First-principles data

[LDA] monoclinic C5H4N2O2 (P21/m) (remark: doubtful: it includes the strain energy of another functional's geometry): formation energy = -0.4 eV per atom
[PBEsol+D3(BJ)] tetragonal AuGaS2 (I-42d) (remark: doubtful: it includes the strain energy of another functional's geometry): formation energy = -0.4 eV per atom
[r2SCAN+rVV10] Ti6Co5Ir (Immm) (remark: doubtful: it includes the strain energy of another functional's geometry): formation energy = -0.5 eV per atom
[LDA] CrNiF6 (R-3) (remark: doubtful: it includes the strain energy of another functional's geometry): formation energy = -2.1 eV per atom
[LAK] NbWTi2O8 (C222) (remark: doubtful: it includes the strain energy of another functional's geometry): formation energy = -2.8 eV per atom
[r2SCAN] orthorhombic Ta3NbW2Co2 (Pmm2) (remark: doubtful: a missing or small moment may come from starting with too little spin, or none): formation energy = 0.0 eV per atom
[PET-MAD-S 1.6 (machine-learned potential)] rhombohedral Hg3Zn2Te5 (R3m): formation energy = -0.3 eV per atom
[r2SCAN-L] cubic UB12 (Fm-3m): formation energy = -0.3 eV per atom; vs lab value: formation enthalpy -433.2 kJ/mol (298 K)
[PBEsol] tetragonal Pb2HfSe4 (I4/mmm): formation energy = -0.6 eV per atom
[PET-OMat-S (machine-learned potential)] WPtGe (Pnma): formation energy = 0.1 eV per atom
[HSE06] rhombohedral Hg3Ga2O6 (R-3c): formation energy = -0.8 eV per atom
[TM] BeCuGaSe3 (Cc) (remark: doubtful: it includes the strain energy of another functional's geometry): formation energy = -0.5 eV per atom